Calculated properties

r²SCAN+rVV10 predicts that atomic Br adsorbed on Si(100)-(2×1), with one H on each dimer atom (coverage 0.85 per nm²) (remark: a bond of the surface opens) has a deformation energy of the surface of 2.47 eV, an interaction energy of the deformed adsorbate and surface of -3.98 eV, a nonlocal dispersion term of the adsorption energy of -0.15 eV, a zero-point energy change on adsorption of 0.02 eV and a highest harmonic wavenumber of the adsorbate of 136 cm-1.